1. Ga$_6$In$_6$TeS$_2$Se$_9$ (space group P31m, No. 157), Bi$_{Se}$ (site 1 of 4), 1 out of 9: PBE+D3(BJ) ΔE$_{sub}$ 2.11 eV
2. TiMg$_2$GeO$_6$ (space group R3, No. 146), Li$_{Mg}$ (site 1 of 2), 1 out of 8: vdW-DF-C09 (remark: doubtful: it includes the strain energy of another functional's geometry) ΔE$_{sub}$ 3.76 eV
3. WVS4 (space group P-6m2), Sb substituting for V, 1 in 4: vdW-DF-C09 (remark: doubtful: it includes the strain energy of another functional's geometry) ΔE$_{sub}$ 4.82 eV
4. Sn$_3$GeO$_8$ (space group Cmmm, No. 65), Nb$_{Sn}$ (site 1 of 2), 1 out of 6: GGA-PBEsol ΔE$_{sub}$ -2.48 eV
5. AgLiCl$_2$ (space group I4$_1$/amd, No. 141), Hg$_{Ag}$, 1 out of 8: GGA-PBE (remark: doubtful: it includes the strain energy of another functional's geometry) ΔE$_{sub}$ 0.64 eV
6. NiCo$_2$Si$_6$ (space group P$\bar{3}$m1, No. 164), As$_{Si}$ (next to 4 Co), 1 out of 24: GGA-PBE ΔE$_{sub}$ 0.96 eV
7. TaMoSe4 (space group P-6m2), Fe substituting for Ta, 1 in 4: LAK (remark: doubtful: it includes the strain energy of another functional's geometry) ΔE$_{sub}$ 2.49 eV
8. KWN2F (space group Pmmm), O substituting for F, 1 in 6: vdW-DF-cx (remark: doubtful: it includes the strain energy of another functional's geometry) ΔE$_{sub}$ -0.90 eV